In2Al2P2SbAs (Pm) by PET-MAD-S 1.6 (machine-learned potential) => energy of mixing ΔE_mix (reference states: InAlPAs and InAlPSb, both in space group R3m) 8.966 meV atom⁻¹